First-principles data

Compound	System	Theory	Remark	Overall energy of reaction per atom etched [eV]
α-AlF3(01-12) at the pentacoordinated surface site	reaction Al* + 3 F* + 2 Hhfac(g) → Al vacancy + AlF(hfac)2(g) + 2 HF(g) at a top Al atom (originally bonded to 5 F), surface unit cell of 1.92 nm²	RPBE//r2SCAN+rVV10	r2SCAN+rVV10 missed its lab check on which materials etch	2.77
fluorinated α-Al2O3(0001), with 15.3 F per nm²	reaction Al* + 3 F* + Hacac(g) → Al vacancy + AlF2(acac)(g) + HF(g) at a top Al atom (originally bonded to 3 O and 3 F), 1.37 nm² cell	RPBE//r2SCAN+rVV10	r2SCAN+rVV10 missed its lab check on which materials etch	1.56
chlorinated m-HfO2(-111), Cl areal density 9.2 × 10¹⁴ cm⁻²	reaction Hf* + 4 Cl* + 3 C2H6(g) → Hf vacancy + HfCl(C2H5)3(g) + 3 HCl(g) at a top Hf atom (originally bonded to 4 O and 3 Cl), surface unit cell of 1.31 nm²	RPBE//r2SCAN+rVV10	r2SCAN+rVV10 missed its lab check on which materials etch; includes the strain of a crowded layer; may include a rearrangement of the surface	4.39
fluorinated beta-Ga2O3(010), 11.6 F/nm²	reaction Ga* + 3 F* + 2 HCl(g) → Ga vacancy + GaFCl2(g) + 2 HF(g) at a top Ga atom (originally bonded to 3 F and 2 O), surface unit cell of 1.37 nm²	RPBE//r2SCAN+rVV10	r2SCAN+rVV10 missed its lab check on which materials etch; the surface is metastable, as it has a lower form	1.45